{"formula": "surface reaction SiH3SiH2SiH2(a) → SiH3SiH2(a) + SiH2(a) over Ni-terminated Ni2Si(100) (δ phase, axes b < a < c)", "xc": "rev-vdW-DF2", "remark": "this method missed its lab check; an adsorbate has partly split; only an estimate, as no saddle converged", "energy barrier for the surface reaction from the adsorbed initial state [eV]": 0.64}
{"formula": "reaction Ta(N(CH3)2)(NH)* → Ta(HN(CH3)2)N* on N-terminated ε-TaN(10-11)", "xc": "RPBE//rev-vdW-DF2", "energy barrier for the surface reaction from the adsorbed initial state [eV]": 1.41}
{"formula": "surface reaction CH2CCH_ads → CH2CC_ads + H_ads on single-crystal Ir(211)", "xc": "rev-vdW-DF2", "remark": "this method missed its lab check", "energy barrier for the surface reaction from the adsorbed initial state [eV]": 0.47}
{"formula": "formation of TiF3* and CH3C(CH2)CH3* from Ti(CH3C(CH2)CH3)F3* on the Al-terminated (110) facet of γ-phase TiAl", "xc": "RPBE//rev-vdW-DF2", "energy barrier for the surface reaction from the adsorbed initial state [eV]": 1.02}
{"formula": "reaction RhCp(CO)2* → Rh(cyclo[CCHCHCHCH])(CO)2* + H* on Rh(111) precovered with 12.7 H per nm²", "case": "slab cell with a surface area of 1.57 nm²", "xc": "r2SCAN+rVV10//rev-vdW-DF2", "remark": "the same calculation in rev-vdW-DF2 missed its lab check on clean surfaces' barriers; the slab's lower magnetic state isn't used", "energy barrier for the surface reaction from the adsorbed initial state [eV]": 1.28, "E_TS relative to the gas-phase reactant [eV]": -1.75, "change in apparent activation energy relative to the clean surface, both measured from the gas phase [eV]": 1.45}
{"formula": "surface reaction cyclo[CH2CH2CHCHCH](ads) → CpH(ads) + H(ads) on Cu(111)", "xc": "r2SCAN+rVV10//rev-vdW-DF2", "remark": "the same calculation in rev-vdW-DF2 missed its lab check", "energy barrier for the surface reaction from the adsorbed initial state [eV]": 0.61}
{"formula": "surface reaction CH3CH2OH_ads → CH3CH2O_ads + H_ads on single-crystal Mo(110)", "xc": "optB88-vdW//rev-vdW-DF2", "remark": "the same calculation in rev-vdW-DF2 missed its lab check", "energy barrier for the surface reaction from the adsorbed initial state [eV]": 0.26, "E_TS relative to the gas-phase reactant [eV]": -0.70}
{"formula": "loss of one H atom from adsorbed CH3CH2CH to the surface, forming CH3CH2C* and H*, on Si-terminated MoSi2(112) in the tetragonal phase", "xc": "rev-vdW-DF2", "remark": "this method missed its lab check", "energy barrier for the surface reaction from the adsorbed initial state [eV]": 0.71}
{"formula": "elementary step CH3NCH2* → CH3NCH* + H* at the Hf/N-terminated (100) surface of HfN", "xc": "RPBE//rev-vdW-DF2", "remark": "the program warned about an electronic state", "energy barrier for the surface reaction from the adsorbed initial state [eV]": 0.82, "E_TS relative to the gas-phase reactant [eV]": -0.52}
{"formula": "transfer of one H atom from adsorbed cyclo[CCHCHCHCH] to the surface, giving cyclo[CCCHCHCH]*, on the aluminum-terminated (110) facet of Al3Ta", "xc": "r2SCAN+rVV10//rev-vdW-DF2", "remark": "the same calculation in rev-vdW-DF2 missed its lab check", "energy barrier for the surface reaction from the adsorbed initial state [eV]": 1.24}
{"formula": "*SiF2CH3 → *SiFCH3 + *F on NbSi2(10-12) (Si-terminated)", "xc": "optB88-vdW//rev-vdW-DF2", "remark": "the same calculation in rev-vdW-DF2 missed its lab check", "energy barrier for the surface reaction from the adsorbed initial state [eV]": 0.45}
{"formula": "the reaction HCl* → Cl* + H* on Co/Si-terminated CoSi(100) precovered with 8.5 Cl per nm²", "case": "1.17 nm² cell", "xc": "RPBE//rev-vdW-DF2", "remark": "the surface itself rearranges", "energy barrier for the surface reaction from the adsorbed initial state [eV]": 1.41, "E_TS relative to the gas-phase reactant [eV]": 1.46}
{"formula": "*SiH2I → *SiHI + *H on CoSi2(111) (Si-terminated)", "xc": "optB88-vdW//rev-vdW-DF2", "remark": "the same calculation in rev-vdW-DF2 missed its lab check", "energy barrier for the surface reaction from the adsorbed initial state [eV]": 0.28}
{"formula": "reaction CuCl* → Cu* + Cl* on Al-terminated θ-CuAl2(001) precovered with 15.7 Al per nm²", "case": "slab cell with a surface area of 1.46 nm²", "xc": "r2SCAN+rVV10//rev-vdW-DF2", "remark": "the same calculation in rev-vdW-DF2 missed its lab check on clean surfaces' barriers; the surface itself rearranges; an adsorbed state may be short-lived; it may split as it lands", "energy barrier for the surface reaction from the adsorbed initial state [eV]": 0.01}
{"formula": "surface reaction cyclo[C(CH2CH3)CH2CH2CH2CH2](ads) → cyclo[C(CH2CH3)CH2CH2CH2CH](ads) + H(ads) on Ru(0001)", "xc": "rev-vdW-DF2", "remark": "this method missed its lab check; the saddle is mainly another motion than the bond's breaking", "energy barrier for the surface reaction from the adsorbed initial state [eV]": 0.21}
{"formula": "dissociation of an adsorbed C6 chain into CCCC* and C2* on the Al/Co-terminated CoAl(110) surface", "case": "chain-C6: a chain of bare carbon atoms", "xc": "r2SCAN+rVV10//rev-vdW-DF2", "remark": "the same calculation in rev-vdW-DF2 missed its lab check; the barrier may be too low, as DFT didn't follow the whole path; the slab's lower magnetic state isn't used", "energy barrier for the surface reaction from the adsorbed initial state [eV]": 1.18}
{"formula": "elementary step Ti(NH3)F3* → Ti(NH3)F2* + F* at the N/Ti-terminated (100) surface of TiN", "xc": "RPBE//rev-vdW-DF2", "energy barrier for the surface reaction from the adsorbed initial state [eV]": 0.96}
{"formula": "the reaction cyclo[CH(SiH2)CHCHCHCH]* → (Cp)* + SiH2* on Si-terminated Mo3Si(110)", "xc": "rev-vdW-DF2", "remark": "this method missed its lab check", "energy barrier for the surface reaction from the adsorbed initial state [eV]": 0.28}
{"formula": "reaction Ir(acac)* → Ir(CH3C(O)CHC(CH2)O)* + H* on Si-terminated IrSi(011) (axes b < a < c)", "case": "acac: acetylacetonate", "xc": "optB88-vdW//rev-vdW-DF2", "remark": "the same calculation in rev-vdW-DF2 missed its lab check", "energy barrier for the surface reaction from the adsorbed initial state [eV]": 0.72}
{"formula": "*(CH3)3CNH → *(CH3)3CN + *H on Mo5Si3(110) (Si-terminated)", "xc": "rev-vdW-DF2", "remark": "this method missed its lab check", "energy barrier for the surface reaction from the adsorbed initial state [eV]": 1.22}
{"formula": "formation of MoNCl2* and HCl* from Mo(HCl)NCl2* on the Mo/N-terminated (001) facet of β-phase Mo2N", "xc": "RPBE//rev-vdW-DF2", "remark": "a bond is so stretched that an adsorbate may be little more than its pieces", "energy barrier for the surface reaction from the adsorbed initial state [eV]": 0.00}
{"formula": "the reaction SiH2Br2* → SiHBr2* + H* on Si-terminated tetragonal WSi2(112)", "xc": "rev-vdW-DF2", "remark": "this method missed its lab check", "energy barrier for the surface reaction from the adsorbed initial state [eV]": 0.56, "E_TS relative to the gas-phase reactant [eV]": 0.09}
{"formula": "SiH2* → SiH* + H* on Si-terminated TiSi(210) (b < c < a)", "xc": "optB88-vdW//rev-vdW-DF2", "remark": "the same calculation in rev-vdW-DF2 missed its lab check", "energy barrier for the surface reaction from the adsorbed initial state [eV]": 0.64}
{"formula": "elementary step CH3CN* → CH2CN* + H* at the Ni/Si-terminated (111) surface of NiSi", "xc": "RPBE//rev-vdW-DF2", "energy barrier for the surface reaction from the adsorbed initial state [eV]": 1.20, "E_TS relative to the gas-phase reactant [eV]": 0.32}
{"formula": "surface reaction CH3CH(CH3)O_ads → CH3C(CH3)O_ads + H_ads on single-crystal W(110)", "xc": "rev-vdW-DF2", "remark": "this method missed its lab check", "energy barrier for the surface reaction from the adsorbed initial state [eV]": 0.83}
{"formula": "Al(Me-amd)I* → Al(Me-amd)* + I* on the Al/Ni-terminated NiAl(110) surface", "case": "Me-amd: N,N'-dimethylacetamidinate", "xc": "optB88-vdW//rev-vdW-DF2", "remark": "the same calculation in rev-vdW-DF2 missed its lab check; the saddle has no imaginary mode on a rigid slab", "energy barrier for the surface reaction from the adsorbed initial state [eV]": 0.23}
{"formula": "reaction tmm* → CH2C(CH)CH2* + H* on Al-terminated RuAl(100)", "case": "tmm: trimethylenemethane", "xc": "optB88-vdW//rev-vdW-DF2", "remark": "the same calculation in rev-vdW-DF2 missed its lab check", "energy barrier for the surface reaction from the adsorbed initial state [eV]": 1.64}
{"formula": "*TiF → *Ti + *F on TiSi2(021) (C49 phase, Si-terminated, a < c < b)", "xc": "RPBE//rev-vdW-DF2", "remark": "the top lies below the separated reactants or products", "energy barrier for the surface reaction from the adsorbed initial state [eV]": 1.04}
{"formula": "elementary step Al(C2H5)3I* → Al(C2H5)3* + I* at the Al/Sc-terminated (111) surface of Al3Sc", "xc": "optB88-vdW//rev-vdW-DF2", "remark": "the same calculation in rev-vdW-DF2 missed its lab check", "energy barrier for the surface reaction from the adsorbed initial state [eV]": 0.09}